Simulation summary

compound; symmetry; case; theory; remark; formation energy [eV atom⁻¹]
CsBiNb2O7; P4/mmm; -; MACE-MPA-0 (machine-learned potential); -; -2.32
Ta2ReMoS8; Pmm2; -; GGA-PBE; doubtful: it includes the strain energy of another functional's geometry; -0.83
In4TeSe2S; R3m; -; r²SCAN; doubtful: it includes the strain energy of another functional's geometry; -0.60
ZrHf2Nb2N5; Imm2; -; r²SCAN; doubtful: it includes the strain energy of another functional's geometry; -1.59
In3GaP4; P3m1; -; SCAN; doubtful: it includes the strain energy of another functional's geometry; -0.33
W4Mo3N7; P-6m2; P-6m2 order with 7% unlike pairs; GGA-PBE; doubtful: it includes the strain energy of another functional's geometry; -0.19
Li2CuCl3; P-3m1; -; PET-OMat-S (machine-learned potential); -; -1.42
Sr2HfSnO6; P4/mmm; -; LAK; doubtful: it includes the strain energy of another functional's geometry; -3.14
TiSnTe4; P2/m; -; r2SCAN+D3(BJ)-ATM; -; -0.46
AgInSnO4; Pmc21; -; GGA-PBEsol; doubtful: it includes the strain energy of another functional's geometry; -1.28
P2Pb2O7; Fd-3m; -; GGA-PBE; -; -1.08
Co3Ni4Ge4; P3m1; -; r²SCAN; doubtful: it includes the strain energy of another functional's geometry; -0.07